First-principles data

DFT (r2SCAN) run on RbPoO₃ (space group Pm3̄m) finished: ΔE for O₂ release = 0.50 eV per molecule, weight fraction released as O₂ in the first step = 2.3 %
DFT (r2SCAN) run on LiBaAcIrO₆ (space group F4̄3m) finished: ΔE for O₂ release = 3.55 eV per molecule, weight fraction released as O₂ in the first step = 2.2 %